First-principles data

With r2SCAN, we obtain for a Zn atom (bonded to 4 O; 2.88 Å from the defect) at an O vacancy (charge +2; the missing O was bonded to 2 In and 2 Zn; nearest metals Zn at 1.7 Å, In at 2.2 Å, In at 2.3 Å, Zn at 2.9 Å and Zn at 3.2 Å) in amorphous In-Zn oxide (In:Zn = 1:2) (remark: such values missed their lab check; a learned potential made the glass) an electric quadrupole interaction constant C_Q(⁶⁷Zn) of 25.2 MHz and an EFG asymmetry parameter η of 0.88. With PBEsol, we obtain for Hf segregant at the Σ3 (111)[11̄0] STGB in bcc Mo (solute concentration at the boundary of 1 atom/0.69 nm²) (remark: the same calculation in r2SCAN missed its lab check) an energy change on moving the solute from a substitutional site in bulk Mo to the most stable segregation site of -0.33 eV. Calculations on an In atom (bonded to 5 O and 1 H; to 5 O without the defect; 1.93 Å from the defect) at an O vacancy holding one H (charge +1; as H on metal; the missing O was bonded to 1 In and 2 Ga; nearest metals Ga at 1.8 Å, In at 1.9 Å, Ga at 2.8 Å, Ga at 3.3 Å and Ga at 3.4 Å) in a-InGaZnO (In:Ga:Zn = 2:3:1) with LAK on r2SCAN geometries (remark: such values missed their lab check, which had only other elements; a learned potential made the glass) yield a quadrupole coupling constant C_Q of ¹¹⁵In of 139 MHz. With r2SCAN + T-matrix and Boltzmann transport, we obtain for the Bᵢ defect in wurtzite BeO (defects of charge +3 at 1×10²⁰ cm⁻³, no scattering by free electrons or holes, mean over crystal directions) (remark: this method missed its lab check on dopants that give free carriers; the defect's scattering is probably a little low) a κ_ph at T = 200 K of 218 W/(m K), a κ_ph at T = 400 K of 114 W/(m K) and a κ_ph at T = 600 K of 82.9 W/(m K). Calculations on Ge-Ti co-doped m-ZrO₂ (P21/c), 6.25 cat% Ge and 6.25 cat% Ti (fully relaxed Zr₂₈Ge₂Ti₂O₆₄ supercell, one special quasi-random structure) with r2SCAN+rVV10 yield a mean Born effective charge on Ge atoms of 4.42 e, a mean Born effective charge on Zr atoms of 5.31 e, a mean Born effective charge on Ti atoms of 5.35 e and a mean Born effective charge on O atoms of -2.63 e. With r2SCAN+rVV10, we obtain for initially clean a-Al₂O₃ after O → 2 Br exchange at 2.7 O sites per nm² (1.11 nm² slab cell) (remark: a rebuilt layer, which a real surface needn't reach; one patch of a glass that a learned potential made) a VBM of the upper half of the slab vs. vacuum of -7.26 eV and a lowest unoccupied eigenvalue of the upper half of the slab, aligned to the vacuum level of -3.51 eV. Calculations on an O atom (bonded to 1 In and 2 Ga; 2.31 Å from the defect) at an O vacancy (charge +2; the missing O was bonded to 1 In and 2 Ga; nearest metals Ga at 1.7 Å, Ga at 2.3 Å, In at 2.5 Å, Ga at 3.0 Å and Ga at 3.2 Å) in amorphous In-Ga-O with In:Ga = 1:5 with r2SCAN (remark: such values missed their lab check; a learned potential made the glass) yield an electric quadrupole coupling constant C_Q of the O-17 nucleus of 5.14 MHz and an EFG asymmetry parameter η of 0.39. With rev-vdW-DF2, we obtain for dissociation of adsorbed CF₃C(O)₂CHC(CF₃)O into hfac* and O* on Ir(100) (hfac: hexafluoroacetylacetonate) (remark: this method missed its lab check) a forward barrier E_a,fwd, referenced to the adsorbed reactant of 0.30 eV. With LAK on r2SCAN geometries, we obtain for a Zn atom (bonded to 4 O; to 5 O without the defect; 2.45 Å from the defect) at an O vacancy with one H 2.5 Å away (charge -1; as H on metal; the missing O was bonded to 2 Ga and 2 Zn; the metals nearest to the vacant site are Zn at 1.6 Å, Ga at 2.1 Å, Ga at 2.2 Å, Zn at 2.4 Å and Ga at 3.6 Å) in amorphous Ga-Zn-O with Ga:Zn = 2:1 (remark: such values missed their lab check; a learned potential made the glass; metals trap two of the electrons) an electric quadrupole interaction constant C_Q(⁶⁷Zn) of -24.5 MHz. Calculations on the Ta(Hf)–Al(Hf) center in polar orthorhombic HfO₂ (Pca2₁) (charge -1, spin 1/2, about C1 symmetry, nucleus: Al with 6 O at 1.89 to 2.10 Å, part of the defect, 3.73 Å from the atom with the most spin) with r2SCAN on HSE06 geometries (remark: the electron may be partly the host's own) yield a site spin magnetisation (Voronoi-cell integration) of 0.000 electrons. With rev-vdW-DF2, we obtain for solid Mn(C5H4I)(CO)3 (C5H4I has SMILES Ic1cc[cH-]c1) (molecular crystal, space group P212121, 4 formula units per primitive cell) (remark: this method missed its lab check on differences between like compounds) a zero-point energy change on sublimation of -2.5 kJ mol⁻¹. With PBEsol ΔSCF on HSE06 geometries, we obtain for an O atom (bonded to 1 Al at 1.75 Å and 2 Hf at 2.01 to 2.56 Å; 3.1 Å from the defect's centre; 1.3 Å into the amorphous Al2O3 from the interface) at an O vacancy (charge 0; 0.5 Å into the amorphous Al2O3 from the interface) in a stack of a-HfO₂ on a-Al₂O₃ (remark: atoms' shifts narrowly missed their lab check; one small model of the interface) an O 1s BE shift (reference: mean peak position inside the amorphous Al₂O₃, defect absent) of -0.68 eV, an O 1s initial-state shift with respect to the average binding energy in the interior of the amorphous Al₂O₃ without the defect of -0.01 eV and an O 1s CLS, screening part (ref. mean line inside defect-free a-Al₂O₃) of -0.67 eV. With rev-vdW-DF2, we obtain for the band of the O-H stretch of weakly hydrogen-bonded OH bonded to Si (3 modes per cell) at the reacting site after the step O-H* + HfCl4 → O-HfCl3* + HCl on 4H-SiC(0001) with one Si–OH bond at every outermost Si atom (1.0 nm² per periodic cell) (remark: not checked against measurements; an idealized termination; the product may have lower forms) an IR intensity per cell with the field normal to the surface of 29 km/mol. With r2SCAN on HSE06 geometries, we obtain for the Al(Ge)–Al(Ge) center in alpha-quartz GeO₂ (charge -1, spin 1/2, about C1 symmetry, nucleus: O with 2 Al at 1.83 to 1.84 Å, with the most spin) a ¹⁷O quadrupolar coupling constant C_Q of -14.1 MHz and a site spin magnetisation (Voronoi-cell integration) of 0.825 electrons. Calculations on N on O's site next to Sn on In's site in bixbyite In2O3 (Ia-3) (charge +1, spin 1/2, on the In site with 6 O at a mean 2.18 Å, about C1 symmetry, nucleus: O with 4 In at 2.10 to 2.24 Å, 2.92 Å from the atom with the most spin) with r2SCAN on HSE06 geometries yield a ¹⁷O quadrupolar coupling constant C_Q of -2.24 MHz and a site spin magnetisation (Voronoi-cell integration) of 0.037 electrons. Calculations on an ordered monolayer of the sulfonic acid C4H10O3S (R-SO3H → RSO3* + ½ H2, R = butyl) on bare Cu(100) (3.94 molecules per nm², 1 per cell) with r2SCAN+rVV10 on rev-vdW-DF2 geometries (remark: not checked against measurements) yield a monolayer formation energy per molecule from the uncoated substrate and the vapor (negative values favorable) of -1.97 eV and a substrate workfunction (WF) before SAM deposition of 4.66 eV. With DD-r2SCAN, we obtain for the Cu(Si) defect in Si₂N₂O (Cmc2₁) (total magnetic moment 2 μB for q = -1 and 1 μB for q = -2) (remark: such values missed their lab check) an emission FWHM at 0 K for electron capture in charge state -1 of 0.59 eV and a spectral width of the emission at T = 0 K (h⁺ capture, initial q = -2) of 0.57 eV. Calculations on the equilibrium between [Ca(H₂O)₈]²⁺ + C₂H₄O₇P₂⁴⁻ and [Ca(C₂H₄O₇P₂)(H₂O)₅]²⁻ + 3 H₂O in water (ligand, in any protonation state: 1-hydroxyethane-1,1-diphosphonate) with ωB97M-V/SMD//B3LYP-D4 with 12 explicit outer waters (remark: this method missed its lab check; the method's mean absolute error on like measurements is 2.5 log units) yield a lg K for complex formation at 25 °C of 10.1 and a standard Gibbs free energy of reaction at 25 °C of -57.5 kJ mol⁻¹. With TASK on r2SCAN geometries, we obtain for Pb-doped InGaZnO₄ (R3m, 11.1% of In sites substituted, 1.4×10²¹ cm⁻³) (layered Ga/Zn ordering, periodically repeated neutral impurities, r2SCAN lattice of the pure host crystal, spin-orbit coupling not included) (remark: not checked against measurements) an energy shift of the top of the valence band on doping, with the cores of the host atoms lined up of 0.008 eV, an unfolded spectral weight of the valence band maximum of 99 %, a Pb-projected weight of the valence-band edge of 0.0 % and an E_v(minority spin) − E_v(majority spin) of 0.007 eV. Calculations on N_O near the a-Al₂O₃/a-InGaZn₄O₇ interface (distance to interface 1 = 1.0 Å, in a-InGaZn₄O₇, nearest neighbors 1 × Al, 2 × Ga, 1 × Zn) with HSE06 (remark: one site in one model; this method missed its lab check) yield a 14N isotropic hyperfine interaction at the main spin-bearing atom, charge state +2 of 35.1 MHz. With rev-vdW-DF2, we obtain for the reaction Ru(acac)2(CO)2* + O* → Ru(acac)(CO)2* + CH3C(O)2CHC(CH3)O* on Ru(0001) precovered with 5.0 O per nm² (1.59 nm² cell, acac: acetylacetonate) (remark: this method missed its lab check on clean surfaces' barriers; a lower path, on which other bonds change too, may exist; only an estimate, as no saddle converged; the clean surface's cell may differ in width; the clean surface's value is doubtful) a ΔΔE_TS (covered − clean, each vs. gas phase) of 1.15 eV. With rev-vdW-DF2, we obtain for the reaction CH3CH* + O* → CH2CH* + OH* on Rh(100) (remark: a lower path, on which other bonds change too, may exist) a carbon-hydrogen distance in the activated complex (bond being broken) of 1.33 angstrom, a TS H···O distance (bond formation) of 1.28 angstrom, a ν_imag of the transition state (magnitude, slab frozen) of 1388 1/cm, a q_Bader(ads) at the TS of -0.72 e and a ΔZPE‡ (forward) of -0.11 eV. Calculations on the adsorbed product of the step N-H* + SiCl4 → N-SiCl3* + HCl on NH/TiN(111) (1 ML, bulk-continuation N sites) (at a coverage of 1.08/nm²) with r2SCAN on r2SCAN+rVV10 geometries (remark: an idealized termination; the product may have lower forms) yield a Φ_(surface+adsorbate) of 3.73 eV. Calculations on near-interface oxygen vacancy in a-La₂O₃/a-SiO₂ (site in the amorphous La₂O₃ film, 6.1 Å off interface 1, CN = 4 (La)) with HSE06 (remark: one site in one model; this method missed its lab check) yield a 139La isotropic hyperfine interaction at the main spin-bearing atom, charge state +1 of 368.2 MHz. Calculations on the Tc(Al) defect in wurtzite AlN (P6₃mc) (total magnetic moment 1 μB for q = +1 and 0 μB for q = 0) with DD-r2SCAN (remark: such values missed their lab check) yield a photon energy of vertical emission on electron capture at charge +1, if radiative of 2.58 eV, a vertical defect-to-conduction-band transition energy, initial charge 0 of 4.00 eV, a vertical emission energy for radiative capture of a hole by the defect in charge state 0 of 2.65 eV and a vertical optical transition energy for hole ionization at q = +1 of 4.07 eV. With PBEsol + non-self-consistent spin-orbit coupling on rescaled r2SCAN geometries, we obtain for a free-standing (100) slab, 1.84 nm thick, of NbP (I4₁md) (11 atomic layers thick, [001] transport direction, T = 300 K) (remark: not checked against measurements; functionals differ widely on its moments; very sensitive to the Fermi level) a Sharvin conductance per width G_Sh/W at a Fermi-level offset of -0.2 eV of 2.21 G₀/nm, a Sharvin conductance per width G_Sh/W at a Fermi-level offset of -0.1 eV of 2.27 G₀/nm, a Sharvin conductance per width G_Sh/W at a Fermi-level offset of +0.1 eV of 2.54 G₀/nm and a Sharvin conductance per width G_Sh/W at a Fermi-level offset of +0.2 eV of 3.57 G₀/nm. Calculations on hydrolysis of Si-O in Si(OH)₃-OH by water with NH₃ assisting, in aqueous solution (3 extra explicit H2O, [etchant] = 1 M, associative pathway) with ωB97M-V/SMD//B3LYP-D4 (remark: this method missed its lab check) yield an electronic energy ΔE of the prereaction complex referenced to the free reactants of -48.1 kJ mol⁻¹, an electronic energy of transition state 1 (silicon–oxygen bond formation) referenced to the infinitely separated reactants of -12.1 kJ mol⁻¹, a ΔE_el (separated reactants → INT1 adduct) of -16.6 kJ mol⁻¹, a relative electronic energy of TS2 (H transfer, separated reactants as zero) of -15.1 kJ mol⁻¹, a relative electronic energy of the second intermediate (adduct, separated reactants set to zero) of -39.7 kJ mol⁻¹ and a third-step (H transfer) transition-state electronic energy relative to the reactants at infinite separation of -13.9 kJ mol⁻¹. With RPBE + transition-state theory with a kT/h prefactor, we obtain for an O vacancy in the interfacial region between Al₂O₃ and the In-terminated InAs(001) substrate (0.4 Å into the amorphous Al2O3 from interface 1, the upper cation-terminated (001) face of InAs against Al2O3, total charge 0, reaction: the O vacancy + H2 → 2 H on its cations) (remark: one path at one site in one model; the H2 is bound to the site; an end point may not be fully relaxed; may include a change elsewhere in the stack; not checked against measurements) a log10 of the ZPE-corrected reverse rate constant in s⁻¹ at 125 °C of 3.3 and a log10 of the ZPE-corrected reverse rate constant in s⁻¹ at 400 °C of 7.4. Calculations on anatase TiO₂(001) with 10.9 HF per nm² adsorbed on the clean surface (1.28 nm² slab cell) with r2SCAN+rVV10 (remark: a rebuilt layer, which a real surface needn't reach; the starting surface has a lower form) yield an average Bader charge on added H atoms coordinated to 1 O of 0.64 e and a mean H-O bond length for added hydrogen bonded to 1 O of 0.993 angstrom. Calculations on the reaction Co(acac)3* → Co(CH3C(O)CHC(CH2)O)(acac)2* + H* on Co/Si-terminated CoSi(100) precovered with 3.8 I per nm² (1.56 nm² cell, acac: acetylacetonate) with r2SCAN+rVV10//rev-vdW-DF2 (remark: the same calculation in rev-vdW-DF2 missed its lab check on clean surfaces' barriers; the search may have missed a lower arrangement of the layer; any barrier to entering the layer is left out; the slab's lower magnetic state isn't used) yield a saddle-point energy with respect to the gaseous reactant of -0.49 eV. Calculations on the band of the bend of OH bonded to Si (mixed with the Si-O stretch of OH bonded to Si; motion of the slab's own bonds; one mode per cell) at the reacting site before the step O-H* + Hf(MeCp)2Me(OMe) → O-Hf(MeCp)Me(OMe)* + MeCpH on α-cristobalite SiO2(101) with 4.9 single silanols per nm² (1.6 nm² cell) with PBEsol (remark: not checked against measurements; rough, from few k-points) yield an IR intensity per cell summed over both in-plane directions of 110 km/mol. Calculations on the Y(C) defect in C (Fd3̄m) (total magnetic moment 1 μB for q = 0 and 0 μB for q = -1) with r2SCAN yield a generalized coordinate change ΔQ, charge states 0/-1 of 2.83 amu^½ Å and a largest atomic displacement between the 0 and -1 charge states of 0.27 angstrom.